{"compound": "KHgBiBr3Cl3", "space_group": "P1", "method": "LDA", "remark": "doubtful", "reciprocal of the direction-averaged inverse hole effective mass [m₀]": 2.752}
{"compound": "LiMn3S4F2", "space_group": "P-3m1", "system": "+2% uniaxial strain along [11-20], other dimensions held", "method": "LDA", "net magnetic moment μ [μB per atom]": 1.2}
{"compound": "Mg2Rh3In", "space_group": "Cmmm", "method": "HSE12s", "lowest zone-center optical phonon frequency (negative if imaginary) [cm^-1]": 93.53}
{"compound": "HgAs2S4", "space_group": "C2/m", "method": "r2SCAN", "electron effective mass [m₀]": 0.39}
{"compound": "LaYO2", "space_group": "R-3m", "method": "GAM", "average volume per atom [Å3/atom]": 21}
{"compound": "AgAuBr2Cl2", "space_group": "P-1", "method": "HSE03", "calculated lowest direct bandgap [eV]": 1.246}
{"compound": "CdY3N", "space_group": "Pmmm", "method": "WC", "remark": "doubtful: it includes the strain energy of another functional's geometry", "formation energy from the elements [eV/atom]": -0.9}
{"compound": "InAl3N3Sb", "space_group": "P3m1", "method": "HSE06", "calculated E_gap [eV]": 0.0}
{"compound": "KCaBN2", "space_group": "I-4m2", "method": "LDA", "average volume per atom [Å3/atom]": 20}
{"compound": "α-Ca", "method": "r2SCAN", "average DOS within approximately ±0.2 eV of the Fermi level [states/eV per atom]": 1.200, "average Fermi velocity [10⁵ m/s]": 4.622, "arithmetic mean of the Voigt and Reuss shear moduli [GPa]": 8.93, "Hill-averaged Young's modulus [GPa]": 22.98, "elastic tensor component C11 [GPa]": 22.41, "elastic tensor component C12 [GPa]": 15.71, "experiment": "shear modulus 7.9 GPa (α (A1), 298 K), Young's modulus 20 GPa (fcc), C11 28 GPa, C12 16 GPa (single crystal)"}
{"compound": "ZrNbAl4", "space_group": "F-43m", "method": "HSE06", "average DOS within approximately ±0.2 eV of the Fermi level [states/eV per atom]": 0.348, "arithmetic mean of the Voigt and Reuss shear moduli [GPa]": 99.15, "Hill-averaged Young's modulus [GPa]": 239.2, "elastic tensor component C11 [GPa]": 279.0, "elastic tensor component C12 [GPa]": 63.98, "elastic tensor component C44 [GPa]": 93.93}
{"compound": "orthorhombic SrCuO2", "system": "at 7.5 GPa", "method": "PET-MAD-S 1.6 (machine-learned potential)", "lowest zone-center optical phonon frequency (negative if imaginary) [cm^-1]": 68.53}
{"compound": "Sr2ZrTiO6", "space_group": "C2/m", "system": "+1.6% biaxial strain in the (001) plane, other dimensions held", "method": "r2SCAN+D3(BJ)-ATM", "static relative permittivity": 129}
{"compound": "Sn4SSe3", "space_group": "R-3m", "method": "LC-ωPBE+SOC", "average volume per atom [Å3/atom]": 26}
{"compound": "AgZnCl3", "space_group": "Cmc2_1", "method": "r2SCAN+D3(BJ)", "static relative permittivity": 6}
{"compound": "Ta2TiMoP4", "space_group": "Pmm2", "method": "HSE06", "remark": "doubtful: it includes the strain energy of another functional's geometry", "formation energy from the elements [eV/atom]": -1.0}